Simulation summary

Ru(dmbd)(CO)3 adsorbed on Ru(0001) precovered with 3.8 NH per nm², 1.59 nm² cell, dmbd: 2,3-dimethylbutadiene by rev-vdW-DF2 (remark: this method missed its lab check on clean surfaces) -> E_ads (negative if bound) -3.13 eV
cyclo[C(CH2CH3)(Si)CHCHCHCH]/NiSi2(111) adsorption system (Si-terminated surface) by r2SCAN+rVV10//rev-vdW-DF2 (remark: the same calculation in rev-vdW-DF2 missed its lab check) -> formation energy relative to CH4(g), SiH4(g) and H2(g) 7.17 eV
amorphous Ga-Zn oxide (Ga:Zn = 1:5), O atom (of a hydroxyl; neighbours Zn at 1.93 Å (which has 4 O), Zn at 2.06 Å (4 O); H at 0.988 Å; 0.99 Å from the defect) at interstitial H (charge -1; as a hydroxyl; nearest metals Zn at 2.4 Å, Zn at 2.4 Å, Zn at 2.6 Å, Zn at 2.6 Å and Zn at 3.3 Å) by r2SCAN (remark: such values missed their lab check; a learned potential made the glass; it may ionize in a larger cell; metals trap two of the electrons, and in HSE06 such forms are almost never as stable as charge +1; includes a lasting rearrangement of the glass) -> ¹⁷O NMR quadrupolar coupling parameter C_Q -4.62 MHz, η (EFG) 0.56
atomic Cl adsorbed on Al-terminated θ-CuAl2(001) precovered with 6.8 CH3 per nm², periodic surface cell of 1.46 square nanometres by optB88-vdW//rev-vdW-DF2 (remark: the same calculation in rev-vdW-DF2 missed its lab check on clean surfaces; the surface itself rearranges) -> E_ads (negative if bound) -3.52 eV, coverage-induced change in adsorption energy from the clean surface (positive if weaker) 0.42 eV
amorphous Ga2O3 (a-Ga2O3), Ga atom (bonded to 5 O; 3.55 Å from the defect) at an O vacancy (charge +2; the missing O was bonded to 4 Ga; nearest metals Ga at 2.1 Å, Ga at 2.2 Å, Ga at 2.3 Å, Ga at 2.4 Å and Ga at 3.3 Å) by r2SCAN (remark: not checked against measurements; a learned potential made the glass; without the cell's charged background, about 0.2 eV higher per unit of positive charge; with the core hole its sign may differ) -> initial-state Ga 1s core-level binding energy shift relative to the Ga average in the defect-free film 0.27 eV, change in the atom's initial-state Ga 1s binding energy on introducing the defect 0.17 eV
Ti2Rh (#139), (111) single crystal, transport along [1-10], fully diffuse surface scattering (p = 0) by r2SCAN + a Boltzmann size-effect model (remark: not checked against measurements; its bulk resistivity comes from a calculation that missed its lab check) -> thin-film resistivity at 295 K and 5 nm thickness 14.8 μΩ·cm, thin-film resistivity at 295 K and 10 nm thickness 11.7 μΩ·cm, thin-film resistivity at 295 K and 20 nm thickness 10.0 μΩ·cm
pair of neutral Mn atoms in vacuum, state: lowest found, ratio: interaction energy / unscreened nuclear repulsion energy by scalar-relativistic r2SCAN (remark: not checked against measurements) -> screening function χ at an internuclear separation of 1.1 Å 0.00357, screening function χ at an internuclear separation of 1.2 Å 0.00209, screening function χ at an internuclear separation of 1.3 Å 0.00121, screening function χ at an internuclear separation of 1.4 Å 0.000743, screening function χ at an internuclear separation of 1.5 Å 0.000538, screening function χ at an internuclear separation of 1.6 Å 0.000475
clean tungsten (110) surface, Mo(CO)6 adsorbed on a full inhibitor layer of hexanethiol (bound by HexSH → C6H13S* + ½ H2; 6.1 per nm²), less one molecule per cell,, 10 Pa gas pressure, 1.48 nm² cell by transition-state theory on optB88-vdW//r2SCAN+rVV10 (remark: not checked against measurements; the reference layer relaxed to a lower form; with estimated vibrations) -> log10 θ_mol,eq (fractional, non-reactive) at 250 °C -7.1
scission of surface-bound MoO(C6H6) into surface-bound MoO and C6H6 on Mo(321) by RPBE//rev-vdW-DF2 (remark: no saddle was found on the path) -> Ea along the proposed path (from the adsorbed reactant) 0.33 eV
gas-phase reaction W(NtBu)2(OH)2 → W(NtBu)2(OH) + OH by a collision-limit estimate on ωB97M(2)//PBE0-D3(BJ) (remark: not checked against measurements) -> upper limit of log10 k∞ (k∞ in s⁻¹) at 200 °C -32.9, upper limit of log10 k∞ (k∞ in s⁻¹) at 300 °C -23.9, upper limit of log10 k∞ (k∞ in s⁻¹) at 400 °C -17.5
Mo(CO)6 on unpassivated, bare Co(0001), molecular adsorption, coverage 1.19 nm⁻² by rev-vdW-DF2 (remark: the same calculation in r2SCAN+rVV10 missed its lab check; at best metastable, as a reacted form is lower in r2SCAN+rVV10) -> adsorption energy E_ads (negative = exothermic) -2.43 eV
the reaction SiH3OC(CH3)(CHC(CH3)(O))* → acac* + SiH3* on Cu(111), acac: acetylacetonate by rev-vdW-DF2 (remark: this method missed its lab check; it probably has a faster way to split) -> transition-state energy referenced to the vapour-phase reactant -0.18 eV
Si(110), with one H on each top Si atom, SiCl4 adsorbed, 1.25 nm² cell by r2SCAN+rVV10 -> shortest distance from the molecule's Cl to the surface's H 3.11 Å
a-In–Ga–Zn–O with cation ratio In:Ga:Zn = 3:1:2, O atom (bonded to 3 In and 1 Zn at 2.00 to 2.24 Å), defect-free quenched configuration #1 by HSE06 on r2SCAN geometries (remark: such values missed their lab check; a learned potential made the glass) -> ¹⁷O NMR quadrupolar coupling parameter C_Q 1.73 MHz
cerium-doped Hf0.25Zr0.75O2, monoclinic P21/c polymorph, 3.12% cation-site doping, no applied stress, one SQS realization with cell contents Zr24Hf7CeO64 by r2SCAN (remark: not checked against measurements) -> energy difference from the polar Pca2_1 phase, E − E(Pca2_1) -46.3 meV per formula unit
polar orthorhombic (Pca21) ZrO2 with Mg on 3.12% of the cation sites and W on 3.12% of the cation sites, no applied stress, one SQS realization with cell contents Zr30MgWO64 by r2SCAN+rVV10 -> average transverse effective charge Z*T of Mg 2.43 e, average transverse effective charge Z*T of Zr 5.38 e, average transverse effective charge Z*T of W 6.83 e, average transverse effective charge Z*T of O -2.66 e
4H-SiC (#186), Gd on the Si site (GdSi), site 2a, first coordination shell 4 × C, average site–C distance 1.88 Å by r2SCAN -> nearest-neighbour Gd–C distance, charge state +1 2.23 Å, Gd off-site displacement, q = +1 0.20 Å, nearest-neighbour Gd–C distance, charge state -1 2.23 Å, Gd off-site displacement, q = -1 0.05 Å
non-crystalline Ta2O5, reaction Ta-O + HF → Ta-F + H-O of one molecule with one Ta-O bond, lowest value found among bonds of this type by PBE0-D3(BJ) on r2SCAN+rVV10 geometries (remark: barely checked against measurements; a learned potential made the glass; probably about 0.2 eV too low, to judge by coupled cluster on molecules; the search is unsure in glasses with a metal; the molecule may have easier ways to react; the attacked bond doesn't fully break) -> energy of the activated complex relative to the free gas and the bare glass -0.18 eV
CH3CCH(ads) → CH3CC(ads) + H(ads) on the Ni(111) surface by RPBE//rev-vdW-DF2 (remark: not checked against measurements) -> reaction energy for separately adsorbed reactants and products 0.31 eV
oxygen vacancy near the a-HfO2/a-InGa3Zn2O8 interface, layer: amorphous InGa3Zn2O8, distance from interface 1: 2.5 Å, bonded atoms: 2 Ga + 1 In, Fermi level: VBM of a-InGa3Zn2O8, reference: O2 molecules by HISS (remark: one site in one model; not checked against measurements) -> formation energy of the defect with charge q = 0 3.48 eV
bare Cu2O(111) surface, ordered monolayer of the thiol C6HF5S (R-SH → RS* + H*, R = pentafluorophenyl, H* on a surface anion) by optB88-vdW on rev-vdW-DF2 geometries (remark: this kind of calculation missed its lab check; a non-stoichiometric surface may be more stable; at one density or more, the molecules pull a cation off the surface, and may etch it; at one density or more, includes a rearrangement of the surface) -> surface density that minimises the energy per molecule, of the two values 2.15 and 3.23 2.15 molecules/nm²
bare bixbyite In2O3(111), reaction HfCl4 → HfCl3* + Cl* (dissociative adsorption), 1.78 nm² simulation cell by rev-vdW-DF2//r2SCAN+rVV10 (remark: not checked against measurements) -> product energy referenced to the separated reactants, at the energetically preferred site found -2.93 eV
fluorinated (-111) facet of m-HfO2 (θ_F = 18.3 nm⁻²), surface F atom (bonded to 2 Hf; 0.3 Å below the adsorbate-free surface's top heavy atom; one of 2 alike) beside intact adsorbed acetylacetone (enol), adsorption density 0.76 nm⁻² by r2SCAN on r2SCAN+rVV10 geometries (remark: the surface is metastable, as it has a lower form; a bond of the surface opens) -> Q_Bader of F (ground state) -0.71 e, Bader charge on F in the core-hole state, including the charge of the hole 0.00 e, CLS_max − CLS_min for F 1s over like atoms (initial state) 0.37 eV
amorphous indium-zinc oxide (1:2 In:Zn), O atom (bonded to 2 In and 2 Zn; 1.49 Å from the defect) at interstitial H (charge +1; as a hydroxyl; nearest metals Zn at 2.4 Å, Zn at 2.6 Å, Zn at 2.6 Å, Zn at 2.6 Å and Zn at 2.7 Å) by r2SCAN (remark: not checked against measurements; a learned potential made the glass; the structure isn't a minimum in HSE06; without the cell's charged background, about 0.2 eV higher per unit of positive charge; with the core hole its sign may differ) -> initial-state O 1s core-level binding energy shift relative to the O average in the defect-free film 0.18 eV, change in the atom's initial-state O 1s binding energy on introducing the defect 0.14 eV